Computed values

With PET-OMAD-S (machine-learned potential), we obtain for MgYAu2Zn2 [P-3m1] (remark: without LO-TO splitting) a highest optical phonon frequency at Γ of 243 cm⁻¹. With GGA-PBEsol, we obtain for Tl2PbCl6 [P-3m1] (remark: without LO-TO splitting) a highest optical phonon frequency at Γ of 264 cm⁻¹.